When a single W atom adsorbed at the B step edge (triangular microfacet) of Os(0001) is calculated with transition-state theory on r2SCAN+rVV10 (remark: this method missed its lab check on barriers), the jump rate per path parallel to the step at its foot, 25 °C is 1.4e-07 s⁻¹, the jump rate per path parallel to the step at its foot, 100 °C is 0.00095 s⁻¹, the jump rate per path parallel to the step at its foot, 250 °C is 23 s⁻¹ and the jump rate per path parallel to the step at its foot, 400 °C is 6000 s⁻¹.

When the reaction SiH2OC(CH3)(CHC(CH3)(O))* → SiHOC(CH3)(CHC(CH3)(O))* + H* on Co(0001) is calculated with optB88-vdW//rev-vdW-DF2 (remark: the same calculation in rev-vdW-DF2 missed its lab check; the barrier may be far too high, as the path may not begin at the reactant's lowest pose), the E$_{a}$ from the adsorbed reactant is 0.22 eV.

We ran HSE06 on Al on Hf's site next to N on O's site in HfZrO4 [Pc] (polar orthorhombic phase, Hf and Zr in alternate (001) planes, charge +3, spin 1/2, on the O site with 2 Hf and 1 Zr at a mean 2.11 Å, about C1 symmetry, nucleus: N with 2 O at 1.32 to 1.34 Å and 1 Al at 1.94 Å, part of the defect and with the most spin) and found that its smallest-magnitude principal value of the ¹⁴N hyperfine tensor is 8.11 MHz, its ¹⁴N principal hyperfine coupling constant (middle by magnitude) is 9.38 MHz, its A(¹⁴N) principal value (largest in magnitude) is 115 MHz and its core contribution to A$_{iso}$(¹⁴N) is -34.4 MHz.

We ran r2SCAN on an O vacancy with added 2 H near the interface of La-doped HfO2/SiO2 on Si(001) (interface 2, first SiO$_{2}$/HfO$_{2}$ contact, 0.2 Å inside a-HfO$_{2}$) (remark: one site in one model; shallow levels aren't counted; the passivant doesn't stay bonded at the defect; its depth differs with its charge) and found that its thermodynamically stable charge state with the Fermi level at the Si valence band maximum is 4 e and its q(E$_{F}$ = E$_{C}$), Si is 0.00 e.

When Si-Si scission by OH⁻(aq) (Si model cluster: SiF$_{3}$-SiH(SiH$_{3}$)$_{2}$) (3 additional explicit H₂O, etchant at 1 mol L⁻¹, associative reaction path) is calculated with ωB97M-V/SMD//B3LYP-D4 (remark: this method missed its lab check; no saddle was found, so a constrained structure stands in for it), the Gibbs free energy of the first transition state (Si-O bond formation and H transfer) relative to the separated reactants at 25 °C is 30.6 kJ mol⁻¹.

When the •Si≡O3 defect near the interface of SiO$_{2}$ on Si-strained Si$_{0.5}$Ge$_{0.5}$(001) (3.6 Å into the amorphous SiO2 from interface 2, total charge 0, reaction: Si-F + H2O → Si-OH + HF) is calculated with HSE06 (remark: one path at one site in one model; not checked against measurements), the E$_{a}$,fwd is 1.29 eV.

When the reaction N2H4* → NH2NH* + H* on Ru(0001) precovered with 2.9 CH2CHCH2 per nm² (1.02 nm² cell) is calculated with harmonic transition-state theory on rev-vdW-DF2 (remark: this method missed its lab check on clean surfaces' barriers; any barrier to entering the layer is left out), the log10 of the reactive sticking probability at 300 °C, assuming no blocking by the layer is 0.0.

We ran HISS on substitutional N on the Si sublattice with added H, close to the interface of SiO$_{2}$ on Si(001) (model 2) (at a depth of 0.8 Å in amorphous SiO$_{2}$ from interface 1) (remark: one site in one model; includes a wider rearrangement of the stack; its depth differs with its charge; not checked against measurements) and found that its energy required to remove the H atom to a free neutral atom at fixed defect charge 0 is 5.25 eV and its hydrogen binding energy referenced to the free atom for a Fermi level at the silicon conduction band edge (positive when bound) is 4.09 eV.

When a gain peak (mostly the torsion of OH bonded to Mo) in the infrared difference spectrum (after less before, reacting groups only, field normal to the surface, 20 cm-1 line width) of the step O-MoO2Cl* + H2O → O-MoO2(OH)* + HCl (earlier: MoO2Cl2 binds at O-H and loses Cl as HCl) on a-InGaZnO$_{4}$ surface at a coverage of 6.9 OH/nm² (computational cell 1.2 nm² in area) is calculated with r2SCAN+rVV10 (remark: not checked against measurements; one small patch, and a learned potential made the glass; the product may have lower forms), the increase in I$_{IR}$ per cell, reported as one line of the same peak amplitude is 30 km/mol.

When the reaction AlH3(N(CH3)3)* → AlH2(N(CH3)3)* + H* on Mo(110) precovered with 2.9 (CH3)3CN per nm² (slab area 1.75 × 10⁻¹⁴ cm² per cell) is calculated with harmonic transition-state theory on RPBE//rev-vdW-DF2 (remark: may be too fast, as any rise to the separated fragments isn't counted), the log10 of the reactive sticking probability at 300 °C, assuming no blocking by the layer is -1.1.

We ran r2SCAN+rVV10 on a (111) superlattice of perovskite CaTiO3 and CaZrO3 (1 and 1 cation planes in turn, stress-free, space group P21/c, pseudocubic axes a ≤ b ≤ c) (remark: not checked against measurements) and found that its unit-cell edge length a is 3.899 Å, its unit-cell dimension b is 3.911 Å, its lattice parameter c is 3.911 Å, its unit-cell volume per formula unit (V/Z) is 59.61 Å³, its mean octahedron–anion–octahedron bond angle is 149.2 degrees and its greatest deviation of any interaxial angle from 90° is 1.6 degrees.

We ran RPBE//r2SCAN+rVV10 on the etch step (*Ge)3GeCl + HCl(g) → (*Ge)2GeCl2 + *GeH (HCl breaking the Ge-Ge back bond) on H-covered Ge(111) with one adatom bound to each topmost Ge (simulation box with 1.25 nm² in-plane area) (remark: r2SCAN+rVV10 missed its lab check on barriers) and found that its activation energy E$_{a}$ with respect to the adsorbed reactant state is 2.33 eV, its transition-state energy relative to the separated reactants is 2.31 eV and its backward activation energy E$_{a}$,b is 1.24 eV.